Q: What does PET-OMAD-S (machine-learned potential) give for K2Na2CuPdS4 (Cm)?
A: The formation energy is -0.81 eV per atom.

Q: What does r²SCAN give for MgPtNiAl (F-43m)?
A: The formation energy is -0.72 eV per atom.

Task: estimate the SOGGA11 result for Ti3TaCo8 (P-4m2) (remark: doubtful: it includes the strain energy of another functional's geometry).
Answer: formation energy -0.24 eV per atom

Q: What does GGA-PBEsol give for La3In3Sc2O12 (R3)?
A: The formation energy is -2.77 eV per atom.

Q: What does HSE give for CsRu2AsP (Cmcm)?
A: The formation energy is -0.64 eV per atom.

Q: What does r²SCAN give for BaIrRhSi2 (I-4m2)?
A: The formation energy is -0.93 eV per atom.

Task: estimate the r²SCAN result for Y3N2 (R-3m).
Answer: formation energy -1.53 eV per atom

Q: What does r2SCAN-L give for YScCu2 (P4/mmm) (remark: doubtful: it includes the strain energy of another functional's geometry)?
A: The formation energy is -0.24 eV per atom.

Task: estimate the r²SCAN result for SrAg2SeTe (P3m1).
Answer: formation energy -0.94 eV per atom

Task: estimate the vdW-DF3-opt1 result for MgTiTa (P4/nmm).
Answer: formation energy 0.07 eV per atom

Q: What does HSE06+D3(BJ) give for a 2D sheet of Ga6Se5S (Cm) (layer count 1) (remark: doubtful: it includes the strain energy of another functional's geometry)?
A: The formation energy is -0.61 eV per atom.

Q: What does LDA give for a 2D sheet of MgBi2Te4 (R-3m) (layer count 1) (remark: doubtful: it includes the strain energy of another functional's geometry)?
A: The formation energy is -0.35 eV per atom.